Computed values

When ordered Sr$_{1.5}$Ca$_{0.5}$NBr [R-3m, No. 166] is calculated with r2SCAN+D3(BJ), the theoretical band gap is 1.61 eV.
We ran r2SCAN+rVV10 on SbCrF$_6$ [R-3, No. 148] and found that its theoretical band gap is 2.67 eV.
When AlBN$_2$ [Pm, No. 6] (-0.75% (100) biaxial strain) is calculated with hybrid DFT (HSE06), the theoretical band gap is 2.64 eV.
When Sr$_2$CuSi [R3m, No. 160] is calculated with DFT (r2SCAN), the theoretical band gap is 0.00 eV.
We ran HSE12 on ZnCd$_2$Al$_3$Bi$_3$S$_3$ [Cm, No. 8] and found that its theoretical band gap is 0.32 eV.
When GeSc2Te4 [R-3m] (+1.5% biaxial strain in the (0001) plane) is calculated with r2SCAN+rVV10, the theoretical band gap is 0.97 eV.
When ordered In$_{0.25}$Al$_{0.75}$P [Amm2, No. 38] (P = 6 GPa) is calculated with hybrid DFT (HSE06), the theoretical band gap is 1.92 eV.
When Ge$_3$C$_4$ [R3m, No. 160] is calculated with hybrid DFT (HSE06), the theoretical band gap is 0.00 eV.
When Na$_2$CaSnSTe$_3$ [Cm, No. 8] (under biaxial strain of +3% in the (100) plane, other dimensions fixed) is calculated with B3LYP, the theoretical band gap is 2.05 eV.
We ran hybrid DFT (HSE06) on ordered MgS$_{0.5}$Te$_{0.5}$ [P3m1, No. 156] and found that its theoretical band gap is 2.38 eV.
We ran hybrid DFT (HSE06) on Sc3AlSi2 [Immm] (+3.38% shear strain between [100] and [010]) and found that its theoretical band gap is 0.00 eV.
When SrYScTe$_4$ [P2/m, No. 10] (+0.8% (001) biaxial strain) is calculated with QSGW, the theoretical band gap is 1.68 eV.
We ran PBEsol+SOC on MgZr$_3$C [Pm-3m, No. 221] and found that its theoretical band gap is 0.00 eV.
We ran hybrid DFT (HSE06) on Ba$_2$Sr$_2$P$_2$O [I4/mmm, No. 139] (under biaxial strain of +2% in the (001) plane, other dimensions fixed) and found that its theoretical band gap is 1.33 eV.
When ordered In$_{0.4}$Ga$_{0.6}$As$_{0.8}$Sb$_{0.2}$ [R3m, No. 160] (+2% (0001) biaxial strain) is calculated with DFT (r2SCAN), the theoretical band gap is 0.00 eV.
When Au$_2$Pt [Immm, No. 71] (at the lattice parameters of Rh$_2$Pt) is calculated with hybrid DFT (HSE06), the theoretical band gap is 0.00 eV.
We ran DFT-LDA on GeTiO4 [Cmmm] and found that its theoretical band gap is 1.25 eV.
When ordered Cs$_{0.5}$Rb$_{0.5}$BrF [I4mm, No. 107] is calculated with hybrid DFT (HSE06), the theoretical band gap is 3.69 eV.
We ran hybrid DFT (HSE06) on ordered Si$_{0.5}$Ge$_{0.5}$O$_2$ [Pnc2, No. 30] and found that its theoretical band gap is 5.50 eV.
When Ti$_2$VMoSi$_4$ [Pmm2, No. 25] is calculated with DFT (r2SCAN), the theoretical band gap is 0.00 eV.
We ran MS-B86bl on CaSn$_2$Sb [P4/mmm, No. 123] (under biaxial strain of -4.5% in the (001) plane, other dimensions fixed) and found that its theoretical band gap is 0.00 eV.
We ran hybrid DFT (HSE06) on TiNbCu$_2$ [P4/mmm, No. 123] (at the lattice parameters of TiNbZn$_2$) and found that its theoretical band gap is 0.00 eV.
We ran hybrid DFT (HSE06) on Ta$_4$Nb$_3$Ti [P4/mmm, No. 123] and found that its theoretical band gap is 0.00 eV.
When VC [Cmcm, No. 63] is calculated with WC, the theoretical band gap is 0.00 eV. In experiments on VC (NaCl type, Fm-3m), the band gap is 0 eV (a metal, no gap).